First-principles data

## LaYRu2Co2B4 (No. 21), +1.5% strain applied along the [100] axis
CHGNet 0.3.0 (machine-learned potential) results
cell volume per atom: 13.6 Å3/atom

## CaScCu2Pb2 (No. 164), ε_biax = +1% in the (0001) plane
DFT (r2SCAN) results
calculated bandgap energy: 0.00 eV